Computed values

1. Co4PdCu (P-6), +1.6% uniaxial strain along [11-20]: GGA-PBEsol volume 11.4 Å³ per atom
2. TaAlGe (#107): GGA-PBEsol energy of formation -0.14 eV per atom
3. As4SO7 (#2), at 3 GPa: SOGGA mean electron mass 1.10 electron masses
4. HfZrGe2O8 (#111): MACE-MPA-0 (machine-learned potential) energy of formation -2.47 eV per atom
5. PdAu5Zn4 (#65), on the lattice of PdAu5Cu4: PET-OMat-S (machine-learned potential) bulk modulus 169 GPa
6. Pd4NiAgSn2 (Pmmm): GGA-PBEsol density of states within about 0.2 eV of the Fermi level 0.434 states/eV per atom
7. Ga2Al3PAs4 (#44): evGW0@r2SCAN computed band gap 2.03 eV
8. KAsHf2O6 (#38): r²SCAN longest distance from O to its first shell of neighbours 2.235 Å
9. Cs4RbKSb2 (#189): GGA-PBEsol computed smallest direct gap 0.417 eV
10. MnInAsSe (#160): SevenNet-0 (machine-learned potential) (remark: not the ground state) energy of formation -0.26 eV per atom
11. Mg2ZnAl (P4mm): HSE density of states within about 0.2 eV of the Fermi level 0.275 states/eV per atom, mean Fermi velocity 12.42 10⁵ m/s
12. Mo2SSe3 (P3m1): GFN1-xTB (tight binding) (remark: doubtful: it relaxed to a cell whose proportions differ from the given one's by over 8%; without LO-TO splitting) top optical phonon 360 cm⁻¹